Formula; Space group; Theory; Density [g/cm3]; Mean nearest-neighbour distance [Å]; Lattice constant a [Å]; Cell parameter along the c axis [Å]; Si-site bond length averaged over the 8 nearest neighbours [Å]; measured
SiTe2; I4/mcm, no. 140; PBEsol; 6.287; 2.948; 6.480; 7.129; 3.020; SiTe2 (CdI2 type, P-3m1): density 4.39 g/cm³ (pycnometry)